Simulation summary

CuAl2O4 (I41/amd, No. 141)
functional: r2SCAN+U
thermal-conductivity-weighted median phonon mean free path Λ_50 at 300 K (Boltzmann transport, r2SCAN with Hubbard U): 8.7 nm
relative weight of four-phonon processes in the scattering of heat-conducting phonons at 300 K (r2SCAN+U Boltzmann transport): 9.7 %
ratio of polycrystalline (50 nm grains) to single-crystal lattice thermal conductivity at 300 K in r2SCAN+U: 70.4 %

Mg3ZnO4 (Pm-3m, No. 221)
functional: DD-RSH-CAM with spin-orbit coupling
calculated difference between the lowest direct and fundamental band gaps (E_dir − E_g) in DD-RSH-CAM: 0.83 eV

In3Sb2Te (Immm)
functional: r2SCAN+rVV10
bulk modulus K: 57 GPa

SrAg4Cd (P-6m2)
functional: DFT (PBEsol)
elastic shear modulus: 28 GPa
Young's modulus: 74 GPa